Computed values

crystal, symmetry, case, functional, "E − E_ref (LDA, ref: lower-energy structure in the trial report) [meV per atom]"
BaPd, P63/mmc, compare: structure, LDA against the same structure relaxed again, 94
orthorhombic RhTiAs, Pnma, compare: structure, LDA against the same structure relaxed again, -28
orthorhombic Mg₂Lu, Cmcm, compare: structure, LDA against the same structure, -10